Within r2SCAN, the (01-11) Pd$_2$In$_3$ surface [P-3m1] (outermost layer In, subsurface Pd) is found to have an E$_{surf}$ of 0.91 J/m^2. Within r2SCAN, the (10-10) La$_3$AuSiS$_7$ surface [P6$_3$] (outermost layer S, subsurface S and La) is found to have an E$_{surf}$ of 0.63 J/m^2.